r²SCAN run on amorphous In-Ga-Zn oxide (In:Ga:Zn = 3:1:1), O atom (bonded to 1 In, 1 Ga and 2 Zn; 3.40 Å from the defect) at an O vacancy with one H 2.8 Å away (charge -1; as H on metal; the missing O was bonded to 3 In; the metals nearest to the vacant site are In at 1.6 Å, In at 1.8 Å, In at 2.3 Å, In at 3.2 Å and Ga at 3.6 Å) (remark: not checked against measurements; a learned potential made the glass; it may ionize in a larger cell; metals trap two of the electrons, and in HSE06 such forms are almost never as stable as charge +1; without the cell's charged background, about 0.2 eV higher per unit of positive charge; with the core hole its sign may differ) finished: initial-state O 1s binding-energy shift (relative to its element's mean in the defect-free film) = 0.33 eV, initial-state O 1s binding-energy shift (relative to the same atom without the defect) = -0.07 eV
r²SCAN run on amorphous Ga-Zn oxide (Ga:Zn = 1:5), O atom (bonded to 2 Ga and 1 Zn; 3.31 Å from the defect) at an O vacancy (charge 0; the missing O was bonded to 1 Ga and 3 Zn; nearest metals Ga at 1.6 Å, Zn at 1.7 Å, Zn at 2.6 Å, Zn at 2.8 Å and Ga at 3.2 Å) (remark: not checked against measurements; a learned potential made the glass; with the core hole its sign may differ) finished: initial-state O 1s binding-energy shift (relative to its element's mean in the defect-free film) = 0.34 eV, initial-state O 1s binding-energy shift (relative to the same atom without the defect) = 0.04 eV
r²SCAN run on a-InZnO (In:Zn = 1:2), O atom (neighbours Zn at 1.94 Å (which has 4 O), Zn at 2.05 Å (5 O), In at 2.18 Å (5 O), In at 2.24 Å (6 O)), quenched sample no. 5, free of defects (remark: not checked against measurements; a learned potential made the glass) finished: initial-state O 1s binding-energy shift (relative to its element's mean in the defect-free film) = -0.08 eV
r²SCAN run on amorphous mixed oxide of indium, gallium and zinc in the atomic proportions 10:1:1, O atom (bonded to 2 In, 1 Ga and 1 Zn; 3.57 Å from the defect) at an O vacancy holding two H (charge +2; as one H on metal and a hydroxyl; the missing O was bonded to 2 In and 1 Ga; nearest metals Ga at 1.8 Å, In at 2.0 Å, In at 2.3 Å, In at 3.2 Å and In at 3.5 Å) (remark: not checked against measurements; a learned potential made the glass; without the cell's charged background, about 0.2 eV higher per unit of positive charge; with the core hole its sign may differ) finished: initial-state O 1s binding-energy shift (relative to its element's mean in the defect-free film) = 0.56 eV, initial-state O 1s binding-energy shift (relative to the same atom without the defect) = 0.02 eV